Simulation summary

With PET-OMat-S (machine-learned potential), we obtain for triclinic Cu3AgZn2Sn2S8 in No. 1 a ΔHf of -0.40 eV per atom.
Calculations on tetragonal Hf5Te4 in No. 87 with rev-vdW-DF2 (remark: doubtful: it includes the strain energy of another functional's geometry) yield a ΔHf of -0.60 eV per atom.
Calculations on cubic Cs2RbScF6 in No. 225 with PBEsol yield a ΔHf of -3.33 eV per atom.
With optB88-vdW, we obtain for orthorhombic InAlN2 in No. 33 (remark: doubtful: it includes the strain energy of another functional's geometry) a ΔHf of -0.86 eV per atom.
Calculations on monoclinic TaMoS4 in No. 7 with HSE06+D3(BJ) (remark: doubtful: it includes the strain energy of another functional's geometry) yield a ΔHf of -1.16 eV per atom.
With PBEsol, we obtain for tetragonal HfGeO4 in No. 125 a ΔHf of -2.63 eV per atom.
Calculations on K2Na2PbO4 in C2/m with HSE06 yield a ΔHf of -1.22 eV per atom.
With r²SCAN, we obtain for tetragonal Pt12Si3Ge in No. 111 a ΔHf of -0.45 eV per atom.
Calculations on trigonal Mg2In7 in No. 162 with HSE06 (remark: doubtful: it includes the strain energy of another functional's geometry) yield a ΔHf of -0.04 eV per atom.
With HSE06+D3(BJ), we obtain for a sheet of PdCuBr6 in C2/m (1 layer) (remark: doubtful: it includes the strain energy of another functional's geometry) a ΔHf of -0.36 eV per atom.
With PBEsol, we obtain for monoclinic In3GaScAlP6 in No. 5 a ΔHf of -0.39 eV per atom.
Calculations on orthorhombic Pb8SeS5Te2 in No. 42 with r²SCAN yield a ΔHf of -0.59 eV per atom.
Calculations on CsRbCaH4 in Cmcm with r2SCAN+rVV10 (remark: doubtful: it includes the strain energy of another functional's geometry) yield a ΔHf of -0.46 eV per atom.
Calculations on tetragonal Rh2Co3 in No. 139 with PBEsol yield a ΔHf of 0.07 eV per atom.
With vdW-DF-cx, we obtain for HfCoSi3 in Cmmm (remark: doubtful: it includes the strain energy of another functional's geometry) a ΔHf of -0.62 eV per atom.
Calculations on orthorhombic Sc4TeSe3Cl4 in No. 42 with rev-vdW-DF2 yield a ΔHf of -1.90 eV per atom.
Calculations on hexagonal Ga2S3 with r2SCAN+rVV10 yield a ΔHf of -0.88 eV per atom. In experiments on Ga2S3 (Cc), the formation enthalpy is -122.8 kcal/mol (298 K).
Calculations on hexagonal HfRhGe in No. 189 with PET-OMat-S (machine-learned potential) yield a ΔHf of -0.87 eV per atom.
With HSE06, we obtain for Zr8OsRu in P-1 a ΔHf of -0.29 eV per atom.
With vdW-DF-cx, we obtain for monoclinic Sn6AsTe3S2 in No. 12 (remark: doubtful: it includes the strain energy of another functional's geometry) a ΔHf of -0.34 eV per atom.
Calculations on B2Al8P2Sb7As in Pm with PBEsol yield a ΔHf of -0.01 eV per atom.
With r2SCAN+SOC, we obtain for tetragonal PtAgCu2 in No. 139 (remark: doubtful: it includes the strain energy of another functional's geometry) a ΔHf of -0.04 eV per atom.
With r²SCAN, we obtain for Zn5In2TeSe7 in Cm a ΔHf of -0.75 eV per atom.
With LDA, we obtain for orthorhombic Pb3SnSe4 in No. 65 a ΔHf of -0.48 eV per atom.
With MACE-MPA-0 (machine-learned potential), we obtain for hexagonal ZrOs3B2 in No. 191 a ΔHf of -0.33 eV per atom.
With LDA, we obtain for monoclinic Hf6CN5 in No. 12 (remark: doubtful: it includes the strain energy of another functional's geometry) a ΔHf of -2.04 eV per atom.
Calculations on monoclinic Pb2SnSTeSe in No. 8 with SevenNet-l3i5 (machine-learned potential) yield a ΔHf of -0.45 eV per atom.
Calculations on monoclinic Ta2Ru3Rh3 in No. 6 with rVV10 yield a ΔHf of -0.38 eV per atom.
Calculations on tetragonal Ta4Pt5 in No. 139 with vdW-DF-cx (remark: doubtful: it includes the strain energy of another functional's geometry) yield a ΔHf of -0.52 eV per atom.
With PBEsol, we obtain for trigonal MgLaPt2Al2 in No. 164 a ΔHf of -0.93 eV per atom.
Calculations on Ag8Sn in I4/mmm with HSE06 yield a ΔHf of -0.01 eV per atom.
With HSE06, we obtain for D019 WIr3 in P63/mmc (remark: doubtful: it includes the strain energy of another functional's geometry) a ΔHf of -0.41 eV per atom.